Formula, System, Method, Remark, ¹⁷O quadrupole coupling C_Q (eQV_zz/h) [MHz]
amorphous InGaZnO4 of low density (4.75 g/cm³), "O atom (bonded to 2 In and 2 Zn at 1.99 to 2.18 Å), defect-free, quenched sample 7", r2SCAN with semicore states, such values missed their lab check; a learned potential made the glass, 2.63